Compound  Space group  Functional  Remark  Energy of mixing ΔE_mix (reference states: ScGa3O6 and ScAl3O6, both in space group Cm) [meV per atom]
monoclinic ScAlGa2O6  Cm  HSE03  doubtful: it includes the strain energy of another functional's geometry  -8.130